Task: estimate the SevenNet-0 (machine-learned potential) result for Sr<sub>2</sub>HfZrO<sub>6</sub> (P4/m, no. 83) (remark: doubtful: the cell and its end members may not have kept one structure).
Answer: mixing energy relative to SrZrO<sub>3</sub> and SrHfO<sub>3</sub> in the Pmc21 structure 0.204 meV per atom